First-principles data

## rhombohedral Pd$_{5}$Pt$_{3}$ (R$\bar{3}$m), Au$_{\mathrm{Pd}}$ (site 3 of 3), 1 out of 20
r2SCAN meta-GGA results
DOS within ~0.4 eV of E$_{F}$: 1.532 states/eV per atom

## cubic AsCu$_{3}$S$_{4}$ (P$\bar{4}$3m), B$_{\mathrm{As}}$, 1 out of 4
vdW-DF-cx results
DOS within ~0.4 eV of E$_{F}$: 0.457 states/eV per atom